First-principles data

HfVSi (No. 129)
functional: LAK
density of states within about 0.2 eV of the Fermi level: 0.384 states/eV per atom

Mn4C3O (No. 166)
functional: DFT-PBEsol
volume: 8.4 Å³ per atom